First-principles data

monoclinic HfO2 in P21/c, no. 14, Sc_Hf-V_O, charge +1, on the O site with 3 Hf at 2.04 to 2.14 Å, atom: O with 2 Hf at 2.00 to 2.10 Å and 1 Sc at 2.14 Å, 2.1 Å from the defect
functional: r2SCAN
ground-state partial charge on oxygen from Bader analysis: -1.31 e
Δq_Bader(O) relative to the pristine bulk: -0.02 e

alpha-quartz SiO2 in P3221, no. 154, C_O-Hf_Si, global-minimum configuration found for each charge state
functional: r2SCAN
remark: depends on the cell's size; the pair may not be bound; its two charges lie on unlike sites or axes; not checked against measurements
(+/0) level relative to the valence band maximum: 2.10 eV
∂(ε(+1/0) − E_VBM)/∂P: 86 meV/GPa
linear pressure coefficient of E_CBM − ε(+1/0): 7 meV/GPa

dissociation of adsorbed HCOOH into adsorbed CHOH and O on CH2CHCH2-precovered Ir(211) (1.8 CH2CHCH2 per nm²), surface cell area 1.09 nm²
functional: harmonic transition-state theory on r2SCAN+rVV10//rev-vdW-DF2
remark: the same calculation in rev-vdW-DF2 missed its lab check on clean surfaces' barriers
log₁₀ of the forward rate constant k_f (s⁻¹) at 200 °C: 4.3
log₁₀ of the forward rate constant k_f (s⁻¹) at 300 °C: 5.7
log₁₀ of the forward rate constant k_f (s⁻¹) at 400 °C: 6.7
log₁₀(k_−1/s⁻¹), reverse step, per site with θ = 1 for each reacting adsorbate, T = 300 °C: 1.0

amorphous In-Ga-Zn oxide (In:Ga:Zn = 1:2:1), O atom (bonded to 2 In and 1 Zn; 3.32 Å from the defect) at an O vacancy holding one H (charge +1; as H on metal; the missing O was bonded to 2 In and 1 Ga; nearest metals Ga at 1.9 Å, In at 2.3 Å, In at 2.3 Å, Zn at 3.0 Å and In at 3.7 Å)
functional: r2SCAN
remark: such values missed their lab check; a learned potential made the glass
¹⁷O quadrupole coupling constant (C_Q): -4.87 MHz
η (EFG): 0.46

m-ZrO2, Nb_Zr-Sr_Zr, global-minimum configuration found for each charge state
functional: HSE06
remark: the pair may not be bound; the supercell may bias an open shell's anisotropy; not checked against measurements
lowest principal elastic dipole moment at charge -3 and E_F = E_v (positive sign: defect expands the lattice): 9.9 eV
P_2 (principal elastic dipole components ordered P_1 ≤ P_2 ≤ P_3, positive = expansive), q = -3, E_F = E_VBM: 18.7 eV
highest elastic dipole principal value for the defect with charge -3, Fermi level at the top of the valence band (expansion positive): 28.8 eV

reaction SiH3CH3* → SiH2CH3* + H* on Si-terminated PtSi(011) (axes b < a < c) precovered with 3.8 CH2CHCH2 per nm², surface cell area 1.58 nm²
functional: rev-vdW-DF2
remark: not checked against measurements
reaction energy with each species adsorbed separately: -0.41 eV

threefold-coordinated N with a dangling bond (bonded to two Si and one Ga) near Si3N4/Al0.25Ga0.75N interfaces on polar Al0.25Ga0.75N faces, 1.4 Å into the amorphous Si3N4 from interface 1, the metal face, (0001), of Al0.25Ga0.75N against Si3N4, total charge 0, reaction: N-H + H′2 → N-H′ + HH′
functional: HSE06
remark: one path at one site in one model; not checked against measurements
forward barrier height: 1.76 eV
E_a,rev: 1.76 eV
ΔE_rxn: 0.00 eV

antipolar Pbca phase of ZrO2 with 3.12% cation-site La and 1.56% anion-site H substitution, zero stress, one Zr31LaO63H special quasirandom structure (SQS)
functional: r2SCAN+rVV10
remark: not checked against measurements
minimum pseudocubic lattice parameter: 5.050 Å
intermediate pseudocubic lattice constant: 5.102 Å
longest pseudocubic lattice constant: 5.270 Å

reaction Co(tmeda)Cl2(g) + 2/3 Al(CH3)3(g) → Co(s) + 2/3 AlCl3(g) + CH3N(CH3)CHCHN(CH3)CH3(g) + 2 CH4(g), tmeda: tetramethylethylenediamine
functional: r2SCAN+rVV10//rev-vdW-DF2
remark: this method missed its lab check, putting depositions too far uphill
ΔE_rxn (electronic): -0.85 eV
ΔG_rxn (200 °C, each gas at 1 bar): -2.14 eV
ΔG_rxn (300 °C, each gas at 1 bar): -2.38 eV
ΔG_rxn (400 °C, each gas at 1 bar): -2.62 eV

Be-substituted wurtzite ZnO (8.33% cation-site substitution), (0001) film with ε_xx = ε_yy = -3% in the film plane, one Zn44Be4O48 SQS supercell, all dipoles reversed together via the layered hexagonal structure
functional: PBEsol
remark: not checked against measurements
polarization switching barrier: 334.7 meV per formula unit
reaction energy of polarization switching, E_final − E_initial, without dopant rearrangement: 0.1 meV per formula unit
spontaneous polarisation along c, taken as half the switched charge: 101.2 μC/cm²

subsurface F interstitial in Ru(10-10), 1.4 F/nm², most stable site at a depth of 2.15–4.3 Å
functional: rev-vdW-DF2
maximum host-atom displacement: 0.60 Å
elastic strain energy stored in the host lattice: 2.77 eV

(111) face of β-PbF2, ligand transfer F* + SiHCl(CH3)2 → Cl* + SiHF(CH3)2, which hands Cl to a top Pb atom (originally bonded to 7 F), 1.35 nm² surface cell
functional: HSE06-D3(BJ)//r2SCAN+rVV10
remark: not checked against measurements; may include a rearrangement of the surface; other bonds change too
reaction energy from the most stable bound state found to the separated products: 0.70 eV

the aqueous cleavage of the Si-C bond of Si(CH3)(OH)2-CH3 (a cluster model of a low-k organosilicate) by OH⁻, 3 further explicit waters, etchant at 1 mol/L, associative path
functional: ωB97M-V/SMD//B3LYP-D4
remark: this method missed its lab check; the change with temperature is unreliable; B3LYP-D4 and ωB97M-V disagree, so the saddle may be misplaced
Gibbs free energy barrier at 80 °C (largest rise from the reactants or any preceding minimum): 143.4 kJ/mol
per-bond log10 TST rate (rate in s⁻¹) for 1 M etchant at T = 80 °C: -8.3

BHI2 adsorbed on Mo(111)
functional: detailed balance with unit sticking on optB88-vdW//rev-vdW-DF2
remark: the same calculation in rev-vdW-DF2 missed its lab check on binding energies; some starts fell apart, so it may be short-lived
lg(k_des/s⁻¹) at T = 200 °C: 4.0
lg(k_des/s⁻¹) at T = 300 °C: 6.1
lg(k_des/s⁻¹) at T = 400 °C: 7.5

pristine Ag(111), surface Ag atom (bonded to 9 Ag, and to Zn of the adsorbate; level with the adsorbate-free surface's top heavy atom; one of 3 alike) beside the adsorbed product of the step ZnEt2 → ZnEt* + Et*, surface concentration Γ = 0.87 nm⁻²
functional: r2SCAN+rVV10
remark: the product may have lower forms
shortest Ag–Ag bond length: 2.87 Å
length of the longest silver–silver bond: 2.94 Å
distance from surface Ag to the bonded Zn atom of the adsorbate: 2.64 Å

bixbyite In2O3, point defect Ir_In, In site type: 6 × O at mean 2.18 Å, spin polarization 3 μB at q = +3 and 2 μB at q = +2
functional: HSE06
total mass-weighted distortion ΔQ (+3/+2): 1.79 amu^½ Å
largest single-atom relaxation between charge states +3 and +2: 0.11 Å

gaseous CF3OH, name: trifluoromethanol
functional: G0W0@ωB97X-D3(BJ)//ωB97X-D3(BJ)
remark: not checked against measurements
ionisation energy of occupied level 7, counted from the highest, degenerate levels grouped: 21.0 eV
ionisation energy of occupied level 8, counted from the highest, degenerate levels grouped: 21.8 eV
ionisation energy of occupied level 9, counted from the highest, degenerate levels grouped: 24.2 eV
ionisation energy of occupied level 10, counted from the highest, degenerate levels grouped: 34.6 eV
ionisation energy of occupied level 11, counted from the highest, degenerate levels grouped: 39.0 eV

the reaction Al(N(CH3)2)3* → Al(N(CH3)2)2* + N(CH3)2* on Al/Ni-terminated NiAl(110) precovered with 12.2 Al per nm², 1.64 nm² cell
functional: optB88-vdW//rev-vdW-DF2
remark: the same calculation in rev-vdW-DF2 missed its lab check on clean surfaces' barriers
activation energy from the adsorbed reactant: 0.66 eV
transition-state energy referenced to the vapor-phase reactant: -1.84 eV
E_TS(covered) − E_TS(clean), both relative to the gas phase: 0.14 eV

hydroxyl-covered wurtzite-type ZnO(0001) bearing 5.6 bridge-bonded OH groups per square nanometer, C atom (bonded to 2 H, C and Zn) of intact adsorbed ZnEt2, surface concentration Γ = 0.92 nm⁻²
functional: HSE06 ΔSCF on r2SCAN+rVV10 geometries
remark: not checked against measurements; the slab has an unscreened polarization field; at best metastable, as a reacted form is lower; a bond of the surface opens
CLS of C 1s relative to C bonded to 2 H, C and Zn in diethylzinc vapour: -2.23 eV

CuBe in Pm-3m, no. 221, under uniaxial tension along [111], all other stress components relaxed
functional: r2SCAN
minimum eigenvalue of the acoustic tensor at 7.5% tensile strain: 20.4 GPa
minimum eigenvalue of the acoustic tensor at 10% tensile strain: 14.7 GPa

Si(111), with one H on each top Si atom, etch step (*Si)2SiBr2 + HBr(g) → (*Si)SiBr3 + *SiH (HBr breaking the Si-Si back bond; once the site has reacted with 1 HBr), 1.15 nm² cell
functional: HSE06-D3(BJ)//r2SCAN+rVV10
remark: not checked against measurements
energy of adsorption before reaction (negative = favourable): -0.30 eV
energy of reaction from isolated reactants to product at the most favorable site sampled: -0.33 eV

SiF* → F* + Si* on Co/Si-terminated CoSi2(110)
functional: r2SCAN+rVV10//rev-vdW-DF2
remark: not checked against measurements
reaction energy with each species adsorbed separately: 0.70 eV

Ni at the coincidence boundary between Mo (110) and TiN (001), area per solute 0.84 nm², supercell with 12:10 surface cells, rotation angle 26.2°, in-plane strains in TiN of -1.9% and -4.1%
functional: PBEsol
remark: the same calculation in r2SCAN missed its lab check; an idealized interface, with no sites tried inside the TiN; the fracture surfaces are metastable
ΔW_sep per solute atom (Rice-Wang), solute on the TiN fracture surface, negative for embrittlement: 3.42 eV

Cl-covered Ge(111), reaction PH3(g) + Cl* → PH2* + HCl(g) (exchange with a surface group; the two bonds swap partners) at a surface Ge atom, 1.25 nm² surface cell
functional: rev-vdW-DF2//r2SCAN+rVV10
remark: not checked against measurements; a higher saddle may lie on the way; the saddle covers only a later part of the step; the saddle covers only part of the step
energy barrier of the reverse surface reaction, from adsorbed products: 1.25 eV

InP, Cd_In-P_In, charge +1, Cs symmetry, local vibrational mode: the 2nd highest of 9 found about its light atoms
functional: RPBE at r2SCAN's lattice
remark: further local modes may be missing
harmonic vibrational frequency (64-site supercell, single k-point): 378 cm-1

C in Fd-3m, no. 227, (311) face, 18.2 Å slab, cut between atomic planes 0.80 Å apart, reconstructed in a cell of 4.36 × 5.03 Å at 107°, for the C atom 0.80 Å below the outermost atom
functional: r2SCAN
Bader charge: 0.03 e
nearest-neighbor C-C distance: 1.454 Å

tetragonal (P42/nmc) Hf0.5Zr0.5O2:Al,Cl with Al at a cation-site fraction of 6.25% and Cl at an anion-site fraction of 3.12%, zero stress, one Hf15Zr15Al2O62Cl2 special quasirandom structure (SQS)
functional: r2SCAN+rVV10
remark: the tetragonal cell is distorted, and is tetragonal only on average
effective coordination number of oxygen: 3.0
average bond length l_av of O: 2.101 Å
effective coordination number of chlorine: 3.4
average bond length l_av of Cl: 2.524 Å

TiSi2 in Cmcm, no. 63, interstitial P (P_i) diffusion, in its equilibrium configuration P kicks out a host Si atom and occupies its site
functional: r2SCAN
remark: not checked against measurements; the lowest interstitial has a host atom off its site, which may take a high barrier to reach; in the undisturbed crystal it would dissolve less, bind to vacancies more strongly and perhaps move faster; a lower path may have been missed; reaching this path from the most stable site may cost more
E_m along [001] (no ZPE): 0.87 eV
energy barrier to diffusion along [001] with zero-point correction: 0.86 eV

AlN, S_N-Ti_Al, charge +1, spin 1/2, about Cs symmetry, nucleus: Al with 4 N at 1.85 to 1.94 Å, 2.72 Å from the atom with the most spin
functional: PBEsol on HSE06 geometries
∫(ρ↑ − ρ↓) dV over the atom's Voronoi cell: 0.009 electrons

aqueous cleavage of the Si-Si bond of Si(NH2)3-SiH3 (a cluster model of silicon-rich nitride) by water, pure water, 3 explicit water molecules added, associative alternative to the lowest pathway identified
functional: PBE0-D3(BJ)/SMD//B3LYP-D4
remark: this method missed its lab check
Gibbs free energy barrier at 25 °C (largest rise from the reactants or any preceding minimum): 76.9 kJ/mol

amorphous Ga-Zn oxide (Ga:Zn = 1:1), O atom (bonded to 2 Ga and 1 Zn at 1.84 to 2.07 Å), defect-free, quenched sample 7
functional: LAK on r2SCAN geometries
remark: such values missed their lab check; a learned potential made the glass
¹⁷O quadrupole coupling constant (C_Q): 4.69 MHz

Ga2O3 in the amorphous state, H atom (neighbours Ga at 1.62 Å (which has 3 O), Ga at 1.92 Å (4 O); nearest O at 2.61 and 2.64 Å) at an O vacancy holding two H (charge +2; as one H on metal and a hydroxyl; the missing O was bonded to 3 Ga; nearest metals Ga at 1.7 Å, Ga at 2.1 Å, Ga at 2.9 Å, Ga at 3.3 Å and Ga at 3.4 Å)
functional: r2SCAN
remark: such values missed their lab check, which had only other elements; a learned potential made the glass
²H quadrupole coupling C_Q (eQV_zz/h): 0.067 MHz
η (EFG): 0.34